Simulation summary

ordered Sc0.25Al0.75N (No. 221)
functional: DFT-r2SCAN
average volume per atom: 9.2 Å3/atom

MgBeAl4Si2N8 (No. 6)
functional: DFT-r2SCAN
average volume per atom: 9.9 Å3/atom

Cu3NiO6 (No. 1)
functional: r2SCAN+U
average volume per atom: 9.4 Å3/atom

Mn4Co4C (No. 139)
functional: DFT-r2SCAN
average volume per atom: 11.3 Å3/atom